Simulation summary

compound, symmetry, system, theory, volume [Å³/atom]
Y3GaO6, Pm, no spin, r²SCAN+U, 12.8